Si_Ga in free-standing monolayer GaSe was studied in HSE06 (remark: one charge is never the lowest in HSE06 (negative U); such values missed their lab check), where its E(0/+) - E_VBM equals 2.19 eV, its E_CBM - E(0/+) equals 0.66 eV, its charge-state transition energy E(+1/0) on the absolute vacuum scale equals -4.12 eV, its E(−/0) - E_VBM equals 2.11 eV, its E_CBM - E(−/0) equals 0.74 eV and its charge-state transition energy E(0/-1) on the absolute vacuum scale equals -4.20 eV. Within DD-PBE0 on r²SCAN geometries, copper interstitial in amorphous La2O3 (mean over cells' lowest sites) (remark: not checked against measurements; a learned potential made the glass; a charge between them is left out, as it didn't stay on the guest) is found to have an E(−/+) - E_VBM of 3.91 eV. The B-C pair (B_Si–C_O) in alpha-quartz silica (space group P3221, no. 154) (in its lowest form at each charge) was studied in DD-r²SCAN (remark: not checked against measurements), where its E(0/+) - E_VBM equals 4.94 eV, its pressure derivative of the (+1/0) level position above the valence-band maximum equals 45 meV/GPa and its rate of change with pressure of EC − ET for the (+1/0) level equals 84 meV/GPa. Within HSE06, the C_B–H_ad complex in free-standing monolayer h-BN (remark: one charge is never the lowest in HSE06 (negative U); such values missed their lab check) is found to have an E(0/+) - E_VBM of -0.58 eV and a charge-state transition energy E(+1/0) on the absolute vacuum scale of -7.15 eV. Al substituting for Si (Al_Si) in 3C-silicon carbide (space group F-43m, no. 216) (in its lowest form at each charge) was studied in r²SCAN (remark: not checked against measurements), where its E(−/0) - E_VBM equals 0.08 eV, its pressure derivative of the (0/-1) level position above the valence-band maximum equals 1 meV/GPa and its rate of change with pressure of EC − ET for the (0/-1) level equals -4 meV/GPa. Measurements on SiC (3C, F-43m) find a defect level above the valence band of 0.26 eV (for Al, 300 K, acceptor). As substituting for In (As_In) in indium phosphide (in its lowest form at each charge) was studied in HSE06, where its E(+/2+) - E_VBM equals 0.62 eV, its pressure derivative of the (+2/+1) level position above the valence-band maximum equals 13 meV/GPa and its rate of change with pressure of EC − ET for the (+2/+1) level equals 76 meV/GPa. a lateral S divacancy within one S sublayer of unsupported monolayer 2H-WS2 was studied in rev-vdW-DF2 (remark: such values missed their lab check), where its E(−/0) - E_VBM equals 1.57 eV, its E_CBM - E(−/0) equals 0.30 eV and its charge-state transition energy E(0/-1) on the absolute vacuum scale equals -4.36 eV. Within r²SCAN with HSE06 band edges, Fe substituting for Al (Fe_Al) in ScAl7N8 (space group Cm, no. 8) (an ordered alloy, on the 2a site with 4 N neighbours at a mean 1.91 Å) (remark: less sure for a partly filled d or f shell; a charge may not be stable; an unsure finite-size correction; the carriers may be the host's own; the host's gap may be too narrow; this method missed its lab check) is found to have an E(2+/3+) - E_VBM of 0.05 eV and an E_CBM - E(2+/3+) of 5.29 eV. Within G₀W₀@r²SCAN + r²SCAN relaxation energies, a B interstitial defect (B_i) in alpha-aluminum oxide (remark: a lower state may be missing; the host's gap may be too narrow; not converged with the cell's size; not checked against measurements) is found to have an E(3−/2−) - E_VBM of 7.22 eV. Within r²SCAN+rVV10 with HSE06 band edges, Bi substituting for W (Bi_W) in 2H-tungsten diselenide (space group P63/mmc, no. 194) (remark: spin-orbit coupling matters here, and is left out; a charge may not be stable; a lower state may be missing; this method missed its lab check) is found to have an E(2−/−) - E_VBM of 1.22 eV and an E_CBM - E(2−/−) of 0.28 eV. Within HSE06, a Ga interstitial (Ga_i) in gallium nitride (net spin 0 μB at charge +3 and 1 μB at charge +2) is found to have an E(2+/3+) - E_VBM of 1.99 eV and an E_CBM - E(2+/3+) of 1.22 eV. Within HSE06, Co on Zr's site in monoclinic ZrO2 (space group P21/c) (in its lowest form at each charge) (remark: not checked against measurements) is found to have an E(−/0) - E_VBM of 0.89 eV, a pressure derivative of the (0/-1) level position above the valence-band maximum of -6 meV/GPa and a rate of change with pressure of EC − ET for the (0/-1) level of 2 meV/GPa. Sb substituting for Hf (Sb_Hf) in HZO (space group P21, no. 4) (an ordered alloy) was studied in HSE06 (remark: the host's gap may be too narrow; this method missed its lab check), where its E(−/+) - E_VBM equals 3.26 eV and its E_CBM - E(−/+) equals 2.48 eV. Within r²SCAN, Al on Si's site next to Al on Si's site in diamond cubic Si (space group Fd-3m) (in its lowest form at each charge) is found to have an E(−/0) - E_VBM of 0.25 eV, a pressure derivative of the (0/-1) level position above the valence-band maximum of -4 meV/GPa and a rate of change with pressure of EC − ET for the (0/-1) level of -14 meV/GPa. Within rev-vdW-DF2, a vacancy of Sn in free-standing monolayer 1T-SnS2 (remark: such values missed their lab check) is found to have an E(2−/−) - E_VBM of 1.91 eV, an E_CBM - E(2−/−) of -0.42 eV and a charge-state transition energy E(-1/-2) on the absolute vacuum scale of -5.04 eV. Within r²SCAN with HSE06 band edges, a Ru interstitial defect (Ru_i) in cuprite copper(I) oxide (remark: a lower state may be missing; the guest may have taken a host atom's site; spin-orbit coupling matters here, and is left out; less sure for a partly filled d or f shell) is found to have an E(0/+) - E_VBM of 1.16 eV, an E_CBM - E(0/+) of 0.88 eV, an E(−/0) - E_VBM of 1.90 eV and an E_CBM - E(−/0) of 0.14 eV. Ti substituting for Al (Ti_Al) in aluminum nitride was studied in HSE06 (remark: less sure for a partly filled d or f shell; the host's gap may be too narrow; this method missed its lab check), where its E(0/+) - E_VBM equals 3.55 eV, its E_CBM - E(0/+) equals 2.05 eV, its E(−/0) - E_VBM equals 4.91 eV and its E_CBM - E(−/0) equals 0.68 eV. Within DD-r²SCAN, vanadium substituting for Hf in m-hafnia (net spin 1 μB at charge +2 and 0 μB at charge +1) (remark: the same atoms are lower as another defect; the host itself traps this carrier about as well) is found to have an E(+/2+) - E_VBM of 0.79 eV and an E_CBM - E(+/2+) of 5.79 eV. A F interstitial defect (F_i) in molybdenite (molybdenum disulphide) (space group P63/mmc, no. 194) was studied in r²SCAN+rVV10 with HSE06 band edges (remark: a lower state may be missing), where its E(−/+) - E_VBM equals 0.18 eV and its E_CBM - E(−/+) equals 1.30 eV. Te on O's site in beta-Ga2O3 (space group C2/m) (on the O site with 3 Ga neighbours at a mean 1.91 Å, net spin 0 μB at charge +6 and 1 μB at charge +5, in a metastable form at charge +6) was studied in DD-r²SCAN (remark: it has rearranged away from the named sites; the same atoms are lower as another defect; one charge is never the lowest (negative U); an unsure charge correction), where its E(5+/6+) - E_VBM equals 2.21 eV and its E_CBM - E(5+/6+) equals 3.33 eV. Within G₀W₀@r²SCAN + r²SCAN relaxation energies, Y substituting for Al (Y_Al) in Al7BN8 (space group Cm, no. 8) (an ordered alloy, on the 4b site with 4 N neighbours at a mean 1.90 Å) (remark: the carriers may be the host's own; less sure for a partly filled d or f shell; the host's gap may be too narrow; not converged with the cell's size; not checked against measurements) is found to have an E(0/2+) - E_VBM of 1.37 eV. Mn on Y's site in YAl3N4 (space group Cm) (an ordered alloy) was studied in r²SCAN with HSE06 band edges (remark: less sure for a partly filled d or f shell; the host's gap may be too narrow; this method missed its lab check), where its E(+/2+) - E_VBM equals 1.08 eV, its E_CBM - E(+/2+) equals 2.63 eV, its E(0/+) - E_VBM equals 1.77 eV, its E_CBM - E(0/+) equals 1.94 eV, its E(−/0) - E_VBM equals 2.42 eV and its E_CBM - E(−/0) equals 1.29 eV. Within DD-RSH-CAM, a Cu interstitial defect (Cu_i) in rhombohedral BTO (remark: a lower state may be missing; less sure for a partly filled d or f shell; this method missed its lab check) is found to have an E(2+/3+) - E_VBM of 1.01 eV, an E_CBM - E(2+/3+) of 4.29 eV, an E(+/2+) - E_VBM of 3.83 eV and an E_CBM - E(+/2+) of 1.47 eV. Within r²SCAN+rVV10 with HSE06 band edges, Mo substituting for As (Mo_As) in α-arsenic selenide (on the 4e site with 3 Se neighbours at a mean 2.43 Å) (remark: a lower state may be missing; less sure for a partly filled d or f shell; a charge may not be stable) is found to have an E(+/2+) - E_VBM of 0.18 eV, an E_CBM - E(+/2+) of 1.81 eV, an E(2−/−) - E_VBM of 1.95 eV and an E_CBM - E(2−/−) of 0.04 eV. interstitial C inside the layer in free-standing monolayer 1T-HfS2 was studied in dielectric-dependent range-separated hybrid r²SCAN (remark: the same atoms are lower as another defect; one charge is never the lowest in HSE06 (negative U); such values missed their lab check), where its E(+/2+) - E_VBM equals 1.17 eV, its E_CBM - E(+/2+) equals 1.89 eV, its charge-state transition energy E(+2/+1) on the absolute vacuum scale equals -6.33 eV, its E(0/+) - E_VBM equals 1.16 eV, its E_CBM - E(0/+) equals 1.89 eV and its charge-state transition energy E(+1/0) on the absolute vacuum scale equals -6.33 eV. Within r²SCAN+rVV10 with HSE06 band edges, F on a lattice site (F_Te) in trigonal tellurium (space group P3121, no. 152) (remark: an unsure finite-size correction; spin-orbit coupling matters here, and is left out; a charge may not be stable; this method missed its lab check) is found to have an E(0/+) - E_VBM of 0.19 eV, an E_CBM - E(0/+) of 0.43 eV, an E(−/0) - E_VBM of 0.26 eV and an E_CBM - E(−/0) of 0.35 eV. (Nb_MoV_Se) pair in suspended monolayer 2H-MoSe2 was studied in HSE06 (remark: such values missed their lab check), where its E(−/0) - E_VBM equals 0.64 eV, its E_CBM - E(−/0) equals 1.33 eV and its charge-state transition energy E(0/-1) on the absolute vacuum scale equals -5.08 eV. S_Zr defect in a free-standing 1T-ZrS2 monolayer was studied in rev-vdW-DF2 (remark: such values missed their lab check), where its E(2−/0) - E_VBM equals 1.28 eV, its E_CBM - E(2−/0) equals -0.14 eV and its charge-state transition energy E(0/-2) on the absolute vacuum scale equals -5.31 eV. Within G₀W₀@r²SCAN + r²SCAN relaxation energies, Ru substituting for Pb (Ru_Pb) in tetragonal PTO (remark: less sure for a partly filled d or f shell; a charge may not be stable; the host's gap is unsure; not converged with the cell's size; not checked against measurements) is found to have an E(2−/−) - E_VBM of 2.23 eV. Pd substituting for Si (Pd_Si) in sinoite (disilicon dinitride oxide) was studied in G₀W₀@r²SCAN + r²SCAN relaxation energies (remark: less sure for a partly filled d or f shell; an unsure finite-size correction; the host's gap may be too narrow; not converged with the cell's size; not checked against measurements), where its E(3−/2−) - E_VBM equals 5.37 eV and its E(4−/3−) - E_VBM equals 6.22 eV. As on Ta's site in B-Ta2O5 (space group C2/c) was studied in G₀W₀@r²SCAN + r²SCAN relaxation energies (remark: the host's gap is unsure; the carriers probably lie mostly on the host's atoms; not converged with the cell's size; not checked against measurements), where its E(2−/0) - E_VBM equals 3.11 eV. Within DD-RSH-CAM, interstitial Ru in HfSiO4 (space group I41/amd) (remark: a lower state may be missing; less sure for a partly filled d or f shell; this method missed its lab check) is found to have an E(3+/4+) - E_VBM of 1.42 eV, an E_CBM - E(3+/4+) of 7.44 eV, an E(2+/3+) - E_VBM of 2.68 eV, an E_CBM - E(2+/3+) of 6.18 eV, an E(+/2+) - E_VBM of 5.10 eV and an E_CBM - E(+/2+) of 3.76 eV.